Computed values

Formula; Space group; Method; Result
α-quartz BeF2; #152; PW91; calculated smallest valence-to-conduction band gap at the same k-point 8.828 eV
Ga2 S3 Se1 Tl2; #28; r2SCAN meta-GGA; mh* (harmonic average over directions) 0.582 m0